Calculated properties

Calculations on GaN (P63mc) with Sn on 2.78% of the N sites (1.2×10²¹ cm⁻³) (periodic array of neutral dopants, at the undoped r2SCAN lattice, no spin-orbit coupling) with HSE06 on r2SCAN geometries (remark: not checked against measurements) yield a theoretical lowest min.-spin in-gap IB mean energy, E − E$_{VBM}$ of 1.54 eV, a theoretical bottom of the lowest minority-spin impurity band in the gap, above the valence band edge of 1.48 eV, a theoretical minority-spin lowest impurity band in the gap, top above the valence band maximum of 1.56 eV, a lowest in-gap impurity-band occupancy (minority spin) of 100 %, a share on Sn of the lowest minority-spin impurity band in the gap of 35 % and a contribution of the neighbors of Sn to the lowest minority-spin impurity band in the gap of 23 %.